Computed values

crystal	system	theory	remark	core-level C 1s binding-energy shift relative to C bonded to H and 2 C in gaseous pyridine, a mean over 3 such atoms [eV]
dehydrated amorphous SiO2 with strained, exposed Si sites and 1.4 free OH/nm²	C atom (bonded to H and 2 C; one of 3 alike) of intact adsorbed pyridine, surface concentration Γ = 0.69 nm⁻²	HSE06 ΔSCF on r²SCAN+rVV10 geometries	not checked against measurements; one small patch, and a learned potential made the glass; the surface is metastable, as it has a lower form; less sure, as electrons probably drifted into a level that the hole pulls down	1.23